| Compound | Symmetry | Method | First-shell ⟨d⟩ at the Sb site [angstrom] |
|---|---|---|---|
| TaSb2 | C2/m, No. 12 | DFT-PBEsol | 2.908 |